harmonic transition-state theory on RPBE//rev-vdW-DF2 predicts that the reaction Rh(acac)(cod)* → Rh(cod)* + acac* on Rh(211) precovered with 7.3 CO per nm² (1.78 nm² cell, acac: acetylacetonate, cod: 1,5-cyclooctadiene) (remark: no saddle, and the path may rise further; may be too fast, as any rise to the separated fragments isn't counted) has a base-10 logarithm of the reaction probability per incident gas molecule at 300 °C, if not blocked by the layer of -30.8.
harmonic transition-state theory on rev-vdW-DF2 gives the reaction Ru(EtCp)2* → Ru(EtCp)* + (EtCp)* on Ru(10-15) precovered with 5.9 O per nm² (1.69 nm² cell) (remark: this method missed its lab check on clean surfaces' barriers; the layer rearranges into a higher form than its reference, and a lower one may exist; the search may have missed a lower arrangement of the layer; may be too fast, as any rise to the separated fragments isn't counted) a base-10 logarithm of the reaction probability per incident gas molecule at 300 °C, if not blocked by the layer of 0.0.
harmonic transition-state theory on rev-vdW-DF2 predicts that H2O2* → 2 OH* over molybdenum(110) bearing 2.3 (EtCp) per nm² (surface cell area 1.75 nm²) (remark: this method missed its lab check on clean surfaces' barriers; any barrier to entering the layer is left out; no saddle, as the path falls straight to the products) has a base-10 logarithm of the reaction probability per incident gas molecule at 300 °C, if not blocked by the layer of 0.0.
harmonic transition-state theory on optB88-vdW//rev-vdW-DF2 gives the reaction HCOOH* → COOH* + H* on Ir(211) precovered with 1.6 hfac per nm² (1.82 nm² cell, hfac: hexafluoroacetylacetonate) (remark: the same calculation in rev-vdW-DF2 missed its lab check on clean surfaces' barriers; the barrier may be too high, as the path starts above the reactants' lowest state; the path may rise further; any barrier to entering the layer is left out; only an estimate, as no saddle converged) a base-10 logarithm of the reaction probability per incident gas molecule at 300 °C, if not blocked by the layer of 0.0.
harmonic transition-state theory on RPBE//rev-vdW-DF2 predicts that SiH2Cl2* dissociation to SiHCl2* + H* on the (10-12) face of Si-terminated NbSi2 carrying 7.8 CH3 per nm² (surface cell area 1.53 nm²) (remark: the surface itself rearranges; the layer rearranges into a higher form than its reference, and a lower one may exist; may include a further rebuilding of the surface; the barrier may be far too high, as the top wasn't joined to the reactant; any barrier to entering the layer is left out; no saddle, as the path falls straight to the products) has a base-10 logarithm of the reaction probability per incident gas molecule at 300 °C, if not blocked by the layer of -22.3.
harmonic transition-state theory on RPBE//rev-vdW-DF2 predicts that the reaction AlCl3* → AlCl2* + Cl* on Al-terminated Al3Ta(110) precovered with 8.6 CH3O per nm² (1.4 nm² cell) (remark: the saddle has no imaginary mode on a rigid slab; the surface itself rearranges; counts from the reactant's rearranged layer; the top may be too high, as its layer is in a higher form than the reactant's; may be too fast, as any rise to the separated fragments isn't counted) has a base-10 logarithm of the reaction probability per incident gas molecule at 300 °C, if not blocked by the layer of -37.0.
harmonic transition-state theory on RPBE//rev-vdW-DF2 gives the reaction Sc(MeCp)3* → Sc(MeCp)2* + (MeCp)* on Al/Sc-terminated Al3Sc(111) precovered with 2.5 CH3CH(CH2)CH3 per nm² (surface cell area 2.03 nm²) (remark: the barrier may be too high, as the path starts above the reactants' lowest state; any barrier to entering the layer is left out; only an estimate, as no saddle converged; may be too fast, as any rise to the separated fragments isn't counted) a base-10 logarithm of the reaction probability per incident gas molecule at 300 °C, if not blocked by the layer of -32.0.